DFT results

compound, case, functional, remark, result
Mo substituting for Si at the coincidence interface of tetragonal MoSi2(110) with Si-terminated 3C-SiC(111), "one antisite atom per 0.71 nm², matched at 4:9 surface cells, rotated by 0.1°, SiC strained by -2% and -2.3%", RPBE, "the same calculation in r2SCAN missed its lab check; an idealized interface, with no sites tried inside the SiC", "Rice–Wang ΔW_sep per antisite atom, antisite on the MoSi2 fracture surface (negative = embrittling) 0.45 eV"
Al substituting for Ni at the Σ7 (321)[-111] symmetric tilt grain boundary in CsCl-type NiAl, one antisite atom per 0.92 nm², r2SCAN, not checked against measurements, "Rice-Wang embrittlement energy per antisite atom, negative if embrittling, antisite atom left where cleavage leaves it -0.41 eV; change in the work of separation per area (antisite atom left where the cleavage finds it) -0.07 J/m²; free-surface segregation energy from a substitutional site in bulk NiAl (negative if bound) (antisite atom left where the cleavage finds it) -1.30 eV"
"Co on an interfacial Si site (coincidence interface, Si-terminated CoSi2(111) / Ta-terminated WC-type TaN(0001))", "one antisite atom per 0.86 nm², matched at 7:12 surface cells, rotated by 10.9°, TaN strained by -2.2% and -2.2%", RPBE, "the same calculation in r2SCAN missed its lab check; an idealized interface, with no sites tried inside the TaN; the conductor would break within itself first", "Rice–Wang ΔW_sep per antisite atom, antisite on the CoSi2 fracture surface (negative = embrittling) -0.46 eV"
substitutional Si on Ti sites at the (113) twin boundary of C54-TiSi2, "one antisite atom per 0.72 nm², with a the shortest axis and c the longest", PBEsol, not checked against measurements; the fracture surfaces are metastable, "Rice-Wang change in reversible work of separation per antisite atom (negative if embrittling), antisite atom at its energetically preferred site on either cleaved surface -1.66 eV"
Si substituting for Ti at the coincidence interface of C54 TiSi2(001) with Si-terminated 3C-SiC(111), "one antisite atom per 0.59 nm², matched at 3:7 surface cells, rotated by 10.7°, SiC strained by 1.6% and 1%, with a the shortest axis and c the longest", PBEsol, "the same calculation in r2SCAN missed its lab check; an idealized interface, with no sites tried inside the SiC", "Rice–Wang ΔW_sep per antisite atom, antisite on the TiSi2 fracture surface (negative = embrittling) -0.59 eV"
Si substituting for Mo at the coincidence interface of tetragonal MoSi2(110) with N-terminated TiN(111), "one antisite atom per 0.71 nm², matched at 4:9 surface cells, rotated by 0.1°, TiN strained by 0.9% and 0.6%", r2SCAN, "this method missed its lab check; an idealized interface, with no sites tried inside the TiN; the fracture surfaces are metastable", "Rice–Wang ΔW_sep per antisite atom, antisite on the MoSi2 fracture surface (negative = embrittling) -1.78 eV; change in work of separation normalised per unit area, antisite on the MoSi2 fracture surface -0.40 J/m²"
Si substituting for Co at the coincidence interface of Si-terminated CoSi2(111) with Ru(0001), "one antisite atom per 0.86 nm², matched at 7:13 surface cells, rotated by 5.2°, Ru strained by 2% and 2%", RPBE, "the same calculation in r2SCAN missed its lab check; an idealized interface, with no sites tried inside the Ru; the conductor would break within itself first", "Rice–Wang ΔW_sep per antisite atom, antisite on the Ru fracture surface (negative = embrittling) 0.06 eV"
"substitutional Mo on Si sites at the MoSi2(110)/TaN(0001) interface (tetragonal MoSi2, Ta-terminated WC-type TaN)", "one antisite atom per 0.71 nm², matched at 4:9 surface cells, rotated by 0.1°, TaN strained by 2.8% and 2.5%", r2SCAN, "this method missed its lab check; an idealized interface, with no sites tried inside the TaN; the host has moments that may be an artifact; the conductor would break within itself first", "Rice–Wang ΔW_sep per antisite atom, antisite on the TaN fracture surface (negative = embrittling) 1.25 eV; change in work of separation normalised per unit area, antisite on the TaN fracture surface 0.28 J/m²"
Al substituting for Sc at the coincidence interface of Al3Sc(111) with Si-terminated 3C-SiC(111), "one antisite atom per 1.16 nm², matched at 4:13 surface cells, rotated by 13.9°, SiC strained by 4.1% and 4.1%", PBEsol, "the same calculation in r2SCAN missed its lab check; an idealized interface, with no sites tried inside the SiC; the conductor would break within itself first", "Rice–Wang ΔW_sep per antisite atom, antisite on the Al3Sc fracture surface (negative = embrittling) 0.30 eV"
Al replacing Sc at the coincidence heterointerface of Al3Sc(111) and the N-terminated (0001) face of WC-prototype TaN, "one antisite atom per 0.87 nm², matched at 1:4 surface cells, rotated by 0°, TaN strained by -1.6% and -1.6%", RPBE, "the same calculation in r2SCAN missed its lab check; an idealized interface, with no sites tried inside the TaN; the conductor would break within itself first; the fracture surfaces are metastable", "Rice–Wang ΔW_sep per antisite atom, antisite on the TaN fracture surface (negative = embrittling) -0.89 eV"
Si substituting for Ni at the coincidence interface of Si-terminated NiSi2(111) with Si-terminated 3C-SiC(111), "one antisite atom per 1.13 nm², matched at 9:13 surface cells, rotated by 13.9°, SiC strained by 2.9% and 2.9%", RPBE, "the same calculation in r2SCAN missed its lab check; an idealized interface, with no sites tried inside the SiC; the conductor would break within itself first", "Rice–Wang ΔW_sep per antisite atom, antisite on the NiSi2 fracture surface (negative = embrittling) -0.39 eV"
Mo substituting for Si at the coincidence interface of tetragonal MoSi2(110) with Ti(0001), "one antisite atom per 0.71 nm², matched at 4:9 surface cells, rotated by 0.1°, Ti strained by 2.8% and 2.5%", RPBE, "the same calculation in r2SCAN missed its lab check; an idealized interface, with no sites tried inside the Ti; a lower, rearranged form isn't counted; the conductor would break within itself first", "Rice–Wang ΔW_sep per antisite atom, antisite on the MoSi2 fracture surface (negative = embrittling) -0.74 eV"